Calculations on an O atom (neighbours Ga at 1.87 Å (which has 4 O), Zn at 1.90 Å (4 O), Zn at 1.91 Å (4 O)) in a-InGaZnO$_4$ at a low density of 5.24 g/cm³ (defect-free quenched configuration #4) with r2SCAN ΔSCF (remark: not checked against measurements; a learned potential made the glass) yield an O 1s binding energy relative to the average for oxygen in the defect-free film of 0.10 eV.